Simulation summary

1. triclinic Hg2I4BrCl (space group P1, No. 1): DFT-LDA (remark: doubtful: it includes the strain energy of another functional's geometry) mixing enthalpy with respect to P1 HgI2Cl and P1 HgI2Br 1.068 meV atom⁻¹